With optPBE-vdW, we obtain for the barium iron tin oxide Ba3FeSn2O9 (P-3m1, no. 164) (uniaxial strain ε = +1.6% along [11-20]) a density of states within about 0.4 eV of the Fermi energy of 0.142 states/eV per atom, a spin polarisation in the vicinity of the Fermi level of 36.61 %, a highest spin magnetic moment among all atomic sites of 3.196 μ_B, a strain energy per atom of 1.782 meV per atom and a longitudinal stress in uniaxial tension (+) or compression (−) of 2.804 GPa. Calculations on the nickel platinum telluride NiPtTe10 (C2/m, no. 12) (+2% (001) biaxial strain, out-of-plane dimension fixed) with HSE yield a density of states within about 0.4 eV of the Fermi energy of 0.309 states/eV per atom.